DFT results

compound; system; theory; remark; shortest bond length C-O [Å]; longest bond length C-O [Å]; bond length C-C [Å]; height above the adsorbate-free surface's top heavy atom [Å]
La2O3(0001) (hexagonal, hydroxylated, 10.0 OH/nm²); "C atom (in C2H3O2; bonded to 2 O and C) of the adsorbed product of the step OH* + AcOH → OAc* + H2O, adsorbed at a surface density of 0.83 × 10¹⁴ per cm²"; r2SCAN+rVV10; "one of several forms of this termination; the surface is metastable, as it has a lower form; the product may have lower forms"; 1.25; 1.28; 1.51; 1.1
bare monoclinic ZrO2(-111); "C atom (in C3H5O2; bonded to 2 O and C) of reacted EtCOOH (split into C3H5O2 (on Zr) and H (on O)), coverage 0.75 per nm²"; r2SCAN+rVV10; other products may be lower; 1.26; 1.28; 1.50; 1.3
bixbyite-phase In2O3(111) after hydroxylation, with 3.4 OH/nm² in bridging positions; "C atom (in C2H3O2; bonded to 2 O and C) of the adsorbed product of the step OH* + AcOH → OAc* + H2O, adsorbed at a surface density of 0.56 × 10¹⁴ per cm²"; r2SCAN+rVV10; the product may have lower forms; 1.25; 1.27; 1.51; 1.2